First-principles data

manganese tetraphosphide (Cc), p-type conduction
functional: r²SCAN with spin–orbit coupling
remark: The undoped crystal's own electrons and holes change the coefficient by 10 μV/K or more up to 10¹⁸ per cm³ at 600 K and up to 10¹⁹ at 900 K, and the second set's often at heavier doping and lower temperature too. Those values hang on the gap, and on giving electrons and holes the same relaxation time. r2SCAN usually makes a gap too narrow. HSE06 gives these bands a gap of 1.70 eV
600 K Seebeck coefficient when doped to 1e+18 carriers per cubic centimeter: 581 μV/K
600 K Seebeck coefficient when doped to 1e+19 carriers per cubic centimeter: 472 μV/K
600 K Seebeck coefficient when doped to 1e+20 carriers per cubic centimeter: 282 μV/K
600 K Seebeck coefficient when doped to 1e+21 carriers per cubic centimeter: 135 μV/K

Ca₇NbSi₂N₉ (P2₁/m), p-type conduction
functional: HSE06 with spin–orbit coupling
600 K Seebeck coefficient when doped to 1e+18 carriers per cubic centimeter: 698 μV/K
600 K Seebeck coefficient when doped to 1e+19 carriers per cubic centimeter: 500 μV/K
600 K Seebeck coefficient when doped to 1e+20 carriers per cubic centimeter: 304 μV/K
600 K Seebeck coefficient when doped to 1e+21 carriers per cubic centimeter: 124 μV/K